First-principles data

r2SCAN gives ZrZn2Al(221) (space group #123) a work function φ of 4.16 eV.

r2SCAN gives Cu2MgO4 (space group #88) an E_form of -1.28 eV atom⁻¹.

r2SCAN gives Hf5Sb3 (space group #140) a D_calc of 12.05 g/cm^3, a formation energy with respect to competing phases of -8 meV per atom, a cohesive energy of the solid of 5.49 eV atom⁻¹ and a DOS at EF of 0.52 per eV per atom.

a fit to the RPA's screening (on r²SCAN's bands) predicts that ZnSiTeO6 (space group #149) has a range-separation parameter of the model dielectric function of 1.50 Å⁻¹.

r2SCAN gives Fe7NiAuB8 (space group #59) (remark: the magnetic order is undecided) a magnetic moment per atom of 0.53 Bohr magnetons per atom.

r2SCAN predicts that Li6Ba8Zn2NF23 (space group #139) has a magnetic moment per atom of 0.00 Bohr magnetons per atom.

r²SCAN+rVV10 gives TlIn7Te8Se4 (space group #1) a volume of 34.0 A^3/atom.

PBEsol predicts that Sr2Mo6O(OH)2S5 (space group #11) has a magnetic moment per atom of 0.00 Bohr magnetons per atom.